Simulation summary

1. gas-phase reaction Ir(Me-amd)(CO)2 + HCl → IrCl(CO)2 + HMe-amd, HMe-amd: N,N'-dimethylacetamidine, Me-amd: N,N'-dimethylacetamidinate: ωB97X-D3(BJ) d(Ir–Cl) of the new bond in the first product 2.23 Å, BO_Mayer(Ir–Cl) of the new bond in product 1 0.98, net atomic charge of Ir in the first product by Hirshfeld partitioning 0.11 e, length of the newly formed H–N bond in the second product 1.00 Å, Mayer bond order between the newly bonded H and N atoms in the second product 0.97